Calculated properties

[HSEsol] AlGaSb2 [P-4m2] (remark: doubtful: it includes the strain energy of another functional's geometry): ΔE_mix vs. F-43m GaSb and F-43m AlSb = 3.464 meV/atom